## Sr<sub>2</sub>Rh<sub>2</sub>As [C2/c]
DFT-r2SCAN results
nearest neighbours (Rh–As): 2.48 Å
nearest neighbours (Sr–Rh): 3.08 Å

## Ag4In5Ga [C2/m]
DFT-r2SCAN results
reflectance (450 nm): 81 %
reflectance (550 nm): 83 %
reflectance (633 nm): 83 %
reflectance (650 nm): 84 %